DFT results

With SevenNet-l3i5 (machine-learned potential), we obtain for a neutral vacant Cu site (site 2 of 2) in Cu2In2SiS6 (space group Cc, No. 9) (44-atom cell, from the pure elements) a defect formation energy of 0.4 eV.

Calculations on a neutral H interstitial defect in Pt5GaAs (platinum gallium arsenide) (space group P4/mmm, No. 123) (28-atom cell, from the pure elements) with HSE06 (remark: doubtful: it includes the strain energy of another functional's geometry) yield a defect formation energy of 2.2 eV.